Calculated properties

At the PBEsol level, W2Pt (space group I4/mcm) (lattice parameters set to W2Co values) (remark: without LO-TO splitting) shows a maximum zone-center phonon frequency (no LO-TO splitting) of 393 1/cm.